{"compound": "cyclo-CCHCH(O)CH2CH2CH_ads at the Ru(0001) surface", "method": "rev-vdW-DF2", "closest O(ads)–Ru(surf) contact [Å]": 2.11, "closest C(ads)–Ru(surf) contact [Å]": 2.11, "intra-adsorbate O–C bond length [Å]": 1.46, "longest intra-adsorbate C-C bond length [Å]": 1.53}